Calculated properties

CoGaF7 (space group P-1) by r2SCAN+U -> highest magnetic moment on any atom 3.26 μB, Js 0.00 T, energy of the lowest non-ferromagnetic order relative to the ferromagnetic state -2.2 meV per magnetic atom